Computed values

CrPaSe4 (space group C2/c)
functional: HSE06
theoretical band gap Eg: 0.98 eV

V2Br3Cl (space group C2/m)
functional: HSE06
theoretical band gap Eg: 4.03 eV

Ba2SrSn2O7 (space group I4/mmm)
functional: HSE06
theoretical band gap Eg: 3.81 eV

Rb2NaSbCl6 (space group Fm-3m)
functional: HSE06
theoretical band gap Eg: 3.89 eV